{"compound": "BaCuP", "space_group": "P6₃/mmc", "system": "-0.5% axial strain in the [0001] direction", "method": "DFT (LDA)", "mean strain normal to the load axis [%]": 0.147}
{"compound": "CoNi₃Pt₄Si₈", "space_group": "Pm", "system": "+0.8% axial strain in the [001] direction", "method": "DFT-PBE", "mean strain normal to the load axis [%]": -0.248}
{"compound": "N₆NbTi₅", "space_group": "P3̄m1", "system": "+0.75% axial strain in the [11̄00] direction", "method": "DFT-r2SCAN", "mean strain normal to the load axis [%]": -0.192}
{"compound": "ordered Cd₀.₅Zn₀.₅S", "space_group": "P3m1", "system": "+3% axial strain in the [112̄0] direction", "method": "DFT-PBE", "mean strain normal to the load axis [%]": -0.940}
{"compound": "GeSiSn", "space_group": "P3m1", "system": "+2.4% axial strain in the [0001] direction", "method": "DFT-r2SCAN", "mean strain normal to the load axis [%]": -0.402}
{"compound": "matlockite-type BaFI", "system": "-2.25% axial strain in the [110] direction", "method": "DFT-PBE", "mean strain normal to the load axis [%]": 2.544}
{"compound": "WMo3O8", "space_group": "P-6m2", "system": "+2% uniaxial strain along [1-100]", "method": "rev-vdW-DF2", "mean strain normal to the load axis [%]": -0.537}
{"compound": "N₆Nb₃Ta₂V", "space_group": "P3m1", "system": "+2% axial strain in the [11̄00] direction", "method": "DFT-PBEsol", "mean strain normal to the load axis [%]": -0.432}